Calculated properties

Ba3AsPO8 (R3m), +4.5% uniaxial strain along [0001], other dimensions held
functional: DFT-PBE
energy relative to the unstrained cell: 9.240 meV/atom
uniaxial stress, positive in tension: 3.999 GPa

HfZrGe$_{2}$O$_{8}$ (P2), (100) in-plane biaxial strain of +0.5%
functional: DFT-r2SCAN
energy relative to the unstrained cell: 0.357 meV/atom
mean in-plane stress, positive in tension: 1.096 GPa

Zn$_{4}$S$_{3}$O (P3m1), +2% biaxial strain in (0001), no Poisson relaxation
functional: PBE+D3(BJ)
energy relative to the unstrained cell: 8.072 meV/atom
mean in-plane stress, positive in tension: 3.416 GPa

cubic K2SnBr6 (Fm-3m), -1.5% biaxial strain in the (110) plane, other dimensions held
functional: DFT-PBE
energy relative to the unstrained cell: 1.301 meV/atom
mean in-plane stress, positive in tension: -0.414 GPa

Ba2AgSi3 (Fddd), +1.2% uniaxial strain along [001]
functional: DFT-PBE
energy relative to the unstrained cell: 0.851 meV/atom
uniaxial stress, positive in tension: 0.884 GPa

LiGaCl$_{4}$ (lithium tetrachlorogallate) (C2/m), +3% [010] uniaxial strain
functional: PET-OMat-S+D3(BJ) (machine-learned potential)
energy relative to the unstrained cell: 3.393 meV/atom
uniaxial stress, positive in tension: 1.675 GPa

VNbCB (R3m), +3% [0001] uniaxial strain
functional: PET-MAD-S 1.6 (machine-learned potential)
energy relative to the unstrained cell: 11.35 meV/atom
uniaxial stress, positive in tension: 11.47 GPa

La2Ti2O7 (Cmc21), -3.6% uniaxial strain along [010], other dimensions held
functional: PET-OMat-S+D3(BJ) (machine-learned potential)
energy relative to the unstrained cell: 11.74 meV/atom
uniaxial stress, positive in tension: -8.461 GPa